Computed values

According to PET-OMAD-S (machine-learned potential), Ta2W3C2N3 in P3m1 (+1% biaxial strain in the (0001) plane) has an E(ε) − E(0) of 4.423 meV per atom and a mean in-plane normal stress in the tension-positive convention of 6.700 GPa.